wurtzite-type GaN with strontium substituted on 4.17% and titanium on 4.17% of the cation sites, stress-free, one quasi-random Ga44Sr2Ti2N48 cell, lowest unconstrained path found for polarization reversal in 48 formula units | DFT (LDA) (remark: not checked against measurements) | polarization switching barrier: 104.1 meV per formula unit
ZrSiO4 in I41/amd, interstitial P, in the growth that favours it most, with chemical potentials relative to the elements of 0 eV for P | r2SCAN with HSE06 band edges (remark: a lower state may be missing; the guest may have taken a host atom's site; an unsure finite-size correction; not checked against measurements) | charge-state +5 formation energy (E_F at the VB maximum): -9.89 eV
Ta5N6 in P63/mcm, interstitial Nb | DFT-r2SCAN (remark: not checked against measurements; the ideal crystal is unstable in this method) | dissolution energy of Nb, referenced to bulk Nb: 1.43 eV
formation of cyclo[C(CH2CH3)CH2CH2CH2CH2]* and H* from cyclo[CH(CH2CH3)CH2CH2CH2CH2]* on the RuAl(110) facet with Al/Ru termination | harmonic transition-state theory on optB88-vdW//rev-vdW-DF2 (remark: the same calculation in rev-vdW-DF2 missed its lab check on barriers) | log10 k_f(200 °C) in s⁻¹: 2.5 | log10 k_f(300 °C) in s⁻¹: 4.3 | log10 k_f(400 °C) in s⁻¹: 5.6 | log10 k_b (s⁻¹ per site, unit coverages) at 300 °C: 7.2 | base-10 logarithm of the reactive sticking coefficient at 300 °C: -3.5
bond-breaking step HCOOH* → COOH* + H* on oxygen-precovered ruthenium (0001), 9.8 O nm⁻², 1.02 nm² cell | rev-vdW-DF2 (remark: not checked against measurements) | Δ_rE for separately adsorbed species: 0.17 eV
BAs (F-43m) with Mg on 1.56% of the B sites (5.7×10²⁰ cm⁻³), periodic array of neutral dopants, at the undoped r2SCAN lattice, no spin-orbit coupling | DFT-r2SCAN (remark: not checked against measurements) | doping shift ΔE_v of the lowest-energy component of the split VB edge: -0.534 eV | spectral weight of the lowest sublevel of the split valence band edge: 19 % | doping-induced shift of the second-lowest sublevel of the split valence band edge: 0.177 eV | spectral weight of the second-lowest sublevel of the split valence band edge: 78 %
the reaction SiH3SiHSiH3* → SiH3SiH* + SiH3* on Si-terminated TiSi(210) (axes b < c < a) | rev-vdW-DF2 (remark: this method missed its lab check; an adsorbate has partly split) | E_TS − E_IS, with the adsorbed reactant as initial state: 0.47 eV
Cl_O-doped TiO2 anatase (I41/amd) at 1.56% O-site occupancy (9.1×10^20 cm^-3), periodic array of neutral dopants, at the undoped r2SCAN lattice, site symmetry m, no spin-orbit coupling | TASK on r2SCAN geometries (remark: the same calculation in HSE06 missed its lab check; another form is close in energy, and other methods may prefer it) | theoretical energy gap change due to doping, between the band edges of host character: 0.116 eV
ZrO2 in P42/nmc, Ca on Zr's site | DFT-HSE06 | displacement of Ca from the lattice site in charge state 0: 0.09 angstrom
single-electron reduction [TiF(OH)3(H2O)2] → [TiF(OH)3(H2O)2]⁻ in aqueous solution | ωB97M-V/SMD//B3LYP-D4 with no outer waters and a literature proton hydration energy (remark: this method missed its lab check; the method's mean absolute error on like measurements is 0.49 V) | standard potential E° vs. SHE: -0.85 V
beta-gallium oxide, beryllium atom occupying a gallium lattice site next to a chlorine atom occupying an oxygen lattice site, charge +1, spin 1/2, on the Ga site with 4 O at a mean 1.84 Å and the O site with 3 Ga at a mean 1.91 Å, about C1 symmetry, nucleus: Ga with 4 O at 1.82 to 1.94 Å, 1.94 Å from the atom with the most spin | DFT-HSE06 | atomic spin population (Voronoi partitioning): -0.006 electrons | s-orbital spin population in the atom's PAW sphere: -0.003 electrons | p-projected spin magnetization within the atom's PAW sphere: -0.007 electrons | N_d↑ − N_d↓ in the atom's PAW sphere: 0.003 electrons
a free-standing (111) film of 6 cation layers cut from polar orthorhombic (Pca21) HfO2, polar axis c, with 1 × (OH⁻ added on the positive face and H⁺ added on the negative face) per 45 Å² cell | r2SCAN+rVV10 (remark: not checked against measurements) | average bond length of 2-fold coordinated O at the positive polar surface: 2.02 angstrom | mean net Bader charge of O coordinated to 2 metal atoms at the positive polar face: -1.28 e | average bond length of 3-fold coordinated O at the positive polar surface: 2.16 angstrom | mean net Bader charge of O coordinated to 3 metal atoms at the positive polar face: -1.33 e | average bond length of 4-fold coordinated O at the positive polar surface: 2.18 angstrom | mean net Bader charge of O coordinated to 4 metal atoms at the positive polar face: -1.34 e
aqueous cleavage of the Ti-N bond of Ti(OOH)(OH)2-NHTi(OH)3 (a cluster model of titanium nitride in peroxide) by HO2⁻ (keeping its O-O bond), 3 further explicit waters, etchant at 1 mol/L, a path on which the metal first binds the new group | ωB97M-V/C-PCM//B3LYP-D4 (remark: this method missed its lab check; the change with temperature is unreliable; the metal has fewer neighbors than in many solids, so may react far more easily than its film; the metal may hold too few waters; ωB97M-V's barriers on metals are below measured ones; forms with a further bridge, which can be much lower, were left out) | base-10 logarithm of the per-bond Eyring rate in s⁻¹ at 80 °C and an etchant concentration of 1 mol L⁻¹: 8.0
reaction Rh(EtCp)(chd)* → Rh(cyclo[CH2CHCHCHCHCH])(EtCp)* + H* on Rh(100), chd: 1,3-cyclohexadiene | r2SCAN+rVV10//rev-vdW-DF2 (remark: the same calculation in rev-vdW-DF2 missed its lab check; a lower path, on which other bonds change too, may exist) | E_TS − E_IS, with the adsorbed reactant as initial state: 1.08 eV | transition-state energy relative to the gas-phase reactant: -1.26 eV
amorphous In-Ga-Zn oxide (In:Ga:Zn = 2:1:3), O atom (bonded to 2 In and 2 Zn at 1.92 to 2.41 Å), defect-free, quenched sample 3 | LAK on r2SCAN geometries (remark: such values missed their lab check; a learned potential made the glass) | C_Q (e²qQ/h) of ¹⁷O: -3.96 MHz
a-InGaZnO (In:Ga:Zn = 1:4:1), O atom (bonded to 2 Ga and 1 Zn; 2.54 Å from the defect) at an O vacancy holding two H (charge 0; as two H on metals; the missing O was bonded to 3 Ga and 1 Zn; nearest metals Ga at 1.7 Å, Ga at 2.0 Å, Ga at 2.4 Å, Zn at 2.7 Å and Ga at 3.5 Å) | DFT-r2SCAN (remark: such values missed their lab check; a learned potential made the glass) | C_Q (e²qQ/h) of ¹⁷O: 5.74 MHz | electric field gradient asymmetry parameter: 0.74